When La3Co2O7 (I4/mmm) is calculated with HSE06 (remark: doubtful), the magnetic moment per atom is 0.08 Bohr magnetons per atom.
When Ir1 Mn1 Rh1 Ta1 (#119) is calculated with PBEsol+SOC, the magnetic moment per atom is 0.00 Bohr magnetons per atom.
We ran r2SCAN on Ti4MoSe8 (C2/m) and found that its magnetic moment per atom is 0.14 Bohr magnetons per atom.
When Al1 Ba1 O4 Pr1 (#42) is calculated with HSE06, the magnetic moment per atom is 0.29 Bohr magnetons per atom.
When Co1 Ru3 Ta1 Ti3 (#99) is calculated with LDA, the magnetic moment per atom is 0.00 Bohr magnetons per atom.
We ran MS-PBEl on Al4 Co3 Cu1 (#47) and found that its magnetic moment per atom is 0.27 Bohr magnetons per atom.
We ran PBEsol on Cr2Fe5Pd3 (P2/m) (+2.25% shear strain between [001] and [010]) (remark: doubtful) and found that its magnetic moment per atom is 0.87 Bohr magnetons per atom.
We ran LDA (VWN) on Al5 Mo1 Rh4 (#123) and found that its magnetic moment per atom is 0.00 Bohr magnetons per atom.
We ran SCAN on Co1 F3 Tl1 (#123) and found that its magnetic moment per atom is 0.00 Bohr magnetons per atom.
When Mg1 O5 V2 (#63) (-2.4% uniaxial strain along [001]) is calculated with r2SCAN, the magnetic moment per atom is 0.25 Bohr magnetons per atom.
When Cu1 Te2 V1 (#11) (spins 90° spiral) is calculated with PBEsol, the magnetic moment per atom is 0.00 Bohr magnetons per atom.
When Ni1 Pt7 (#139) is calculated with r2SCAN (remark: not the ground state), the magnetic moment per atom is 0.00 Bohr magnetons per atom.
We ran r2SCAN on Co4 Hf1 Sc3 (#47) (+0.75% biaxial strain in the (001) plane) and found that its magnetic moment per atom is 0.20 Bohr magnetons per atom.
When Ag1 Fe1 O2 (#194) (spins 90° spiral) is calculated with WC, the magnetic moment per atom is 0.00 Bohr magnetons per atom.
We ran r2SCAN on Au4 Mg3 Mn1 (#139) (+2.25% biaxial strain in the (001) plane, other dimensions held) and found that its magnetic moment per atom is 0.55 Bohr magnetons per atom.
We ran r2SCAN on Cu1 Mn1 Rb1 Te2 (#119) (-2.4% uniaxial strain along [001]) and found that its magnetic moment per atom is 1.00 Bohr magnetons per atom.
We ran r2SCAN on Co3Cu4 (R3m) and found that its magnetic moment per atom is 0.77 Bohr magnetons per atom.
We ran r2SCAN on Rb2CoF4 (I4/mmm) (spins ferromagnetic) and found that its magnetic moment per atom is 0.43 Bohr magnetons per atom.
We ran PBEsol on Fe3 Sn1 U2 (#194) (remark: doubtful) and found that its magnetic moment per atom is 0.32 Bohr magnetons per atom.
We ran WC on Ba2 Fe1 Hf1 O6 (#225) and found that its magnetic moment per atom is 0.20 Bohr magnetons per atom.
When Mn2Fe2Co3 (Cm) is calculated with r2SCAN, the magnetic moment per atom is 2.59 Bohr magnetons per atom.
We ran r²SCAN+SOC on F6 Nb1 Ti1 (#225) (remark: doubtful) and found that its magnetic moment per atom is 0.02 Bohr magnetons per atom.
When Co1 Ga1 Mn1 Ti1 (#216) (-2.4% biaxial strain in the (001) plane) is calculated with mTASK, the magnetic moment per atom is 1.21 Bohr magnetons per atom.
We ran r2SCAN on Fe2 Mn1 Pd1 Pt2 (#99) (remark: not the ground state) and found that its magnetic moment per atom is 1.94 Bohr magnetons per atom.
When CrNi6As (P4/mmm) (on the lattice of CrNi6Sb) is calculated with r2SCAN (remark: doubtful), the magnetic moment per atom is 0.79 Bohr magnetons per atom.
When F9 Ni1 Ti2 (#164) is calculated with r2SCAN, the magnetic moment per atom is 0.25 Bohr magnetons per atom.
When Cs2LiCrH6 (P-3m1) (spins ferromagnetic) is calculated with ωB97X, the magnetic moment per atom is 0.30 Bohr magnetons per atom.
We ran PBEsol on TaRhCoPt (Pmmm) (-1% uniaxial strain along [001]) and found that its magnetic moment per atom is 0.17 Bohr magnetons per atom.
When In1 Mn2 O6 Ta1 (#146) is calculated with HSE06, the magnetic moment per atom is 0.00 Bohr magnetons per atom.
When Mn2Co21B6 (Fm-3m) (+1.5% biaxial strain in the (001) plane) is calculated with r2SCAN, the magnetic moment per atom is 1.26 Bohr magnetons per atom.
We ran LDA on CdCoF5 (Immm) (spins alternating (001) planes) and found that its magnetic moment per atom is 0.00 Bohr magnetons per atom.
When GdSb2O4Cl (P4/mmm) is calculated with PBEsol+SOC, the magnetic moment per atom is 0.87 Bohr magnetons per atom.